First-principles data

[optB88-vdW//rev-vdW-DF2] step in which adsorbed CHCHCHCHCCH2C and adsorbed O react to give adsorbed CHCCHCHCCH2C and adsorbed OH on Ir(100) (remark: not checked against measurements): reaction energy (each species adsorbed separately) = -0.73 eV
[HSE06] an O vacancy with added H near the interface of amorphous La2O3 on amorphous SiO2, 2.4 Å into the amorphous La2O3 from interface 1 (remark: one site in one model): net spin moment (charge state -1) = 0.00 μB, length of the H atom's shortest bond, to La (charge state -1) = 2.518 Å, intrinsic atomic orbital (IAO) charge of the H atom (charge state -1) = -0.31 e